First-principles data

Li3TbBi2 (space group P-3m1), free carriers (electrons) by HSE06 hybrid DFT => Seebeck coefficient at 900 K (doping 1e+18 per cm³) -4 μV/K, Seebeck coefficient at 900 K (doping 1e+19 per cm³) -21 μV/K, Seebeck coefficient at 900 K (doping 1e+20 per cm³) -144 μV/K, Seebeck coefficient at 900 K (doping 1e+21 per cm³) -119 μV/K
ordered AgAlTe0.5Se1.5 (space group C2) by r²SCAN+rVV10 and r²SCAN => elastic constant (C44) 22.1 GPa, elastic constant (C55) 14.1 GPa, elastic constant (C66) 21.7 GPa, elastic constant (C15) -7.5 GPa, elastic constant (C25) 1.0 GPa, elastic constant (C35) 3.1 GPa
BaCa2P2 (space group P-3m1), at 300 K by r²SCAN+rVV10 => cubic forces at classical thermal displacements percent of harmonic 18, four phonon percent of heat carrying phonons scattering 7, tunnelling percent of conductivity 2
Ba2SrTeO6 (space group R-3), holes by HSE06 + spin-orbit coupling => Seebeck coefficient at 900 K (doping 1e+18 per cm³) 881 μV/K, Seebeck coefficient at 900 K (doping 1e+19 per cm³) 683 μV/K, Seebeck coefficient at 900 K (doping 1e+20 per cm³) 484 μV/K, Seebeck coefficient at 900 K (doping 1e+21 per cm³) 287 μV/K
Al(SO4)(OH) (space group C2/c), free carriers (electrons) by r²SCAN + spin-orbit coupling => Seebeck coefficient at 900 K (doping 1e+18 per cm³) -546 μV/K, Seebeck coefficient at 900 K (doping 1e+19 per cm³) -349 μV/K, Seebeck coefficient at 900 K (doping 1e+20 per cm³) -165 μV/K
BeSnN2 (space group Pna21), at 600 K by r2SCAN meta-GGA => median free path (heat carriers) 37 nm, median speed (heat carriers) 3.4 km/s, median lifetime (heat carriers) 10 ps
monoclinic HfO2, positive charge carriers (holes) by PBEsol on HSE06 bands + spin-orbit coupling (remark: At their thermal speed the carriers would travel less than 0.5 nm between collisions, so transport in bands, which the calculation assumes, doesn't hold) => highest phonon energy 98 meV
Mg2GaCr3S8 (space group R-3m), evaluated at temperature T = 300 K by r2SCAN meta-GGA => cubic forces at classical thermal displacements percent of harmonic 17, four phonon percent of heat carrying phonons scattering 5, tunnelling percent of conductivity 3
BaMg2V2O8 (space group I41/acd) by r2SCAN meta-GGA => rms displacement at 298 K (O, c) 0.087 Å, rms displacement at 298 K (O, perpendicular to c) 0.087 Å
Sr4Mg3F14 (space group P-62m) by HSE06 hybrid DFT => electronic permittivity 2.11, refractive index 1.45, birefringence 0.008, reflectance below the gap 0.034, electronic polarisability 17.9 Å³ per formula unit
SrCa2O3 (space group P-3m1), positive charge carriers (holes) by r²SCAN + spin-orbit coupling => Seebeck coefficient at 600 K (doping 1e+18 per cm³) 767 μV/K, Seebeck coefficient at 600 K (doping 1e+19 per cm³) 568 μV/K, Seebeck coefficient at 600 K (doping 1e+20 per cm³) 372 μV/K, Seebeck coefficient at 600 K (doping 1e+21 per cm³) 191 μV/K
BiNiIrO6 (space group P42nm) by r²SCAN+U => rms displacement along one axis at 298 K (Bi) 0.059 Å, rms displacement along one axis at 298 K (Ni) 0.064 Å, rms displacement along one axis at 298 K (Ir) 0.051 Å, rms displacement along one axis at 298 K (O) 0.080 Å
WOF4 (space group I4) by r²SCAN+rVV10 and r²SCAN => strongest infrared line 895 cm-1, strongest infrared line's intensity 1175 km/mol, total infrared intensity 2432 km/mol, highest polar longitudinal frequency 1032 cm-1
HoIrSi3 (space group I4mm), positive charge carriers (holes) by r²SCAN + spin-orbit coupling (remark: The undoped crystal's own electrons and holes change the coefficient by 10 μV/K or more up to 10²¹ per cm³ at 300 K, up to 10²¹ at 600 K and up to 10²¹ at 900 K, and the second set's often at heavier doping and lower temperature too. Those values hang on the overlap, and on giving electrons and holes the same relaxation time. In the DFT code and without spin-orbit coupling, HSE06 gives these bands no gap) => Seebeck coefficient at 900 K (doping 1e+18 per cm³) 4 μV/K, Seebeck coefficient at 900 K (doping 1e+19 per cm³) 4 μV/K, Seebeck coefficient at 900 K (doping 1e+20 per cm³) 4 μV/K, Seebeck coefficient at 900 K (doping 1e+21 per cm³) 5 μV/K
CrGeON (space group Pmc21) by r2SCAN meta-GGA => formation energy -0.55 eV per atom
wurtzite CuH by HSE06 + spin-orbit coupling => undoped conductivity over relaxation time (900 K) 0.0017 ×10¹⁸ per Ω m s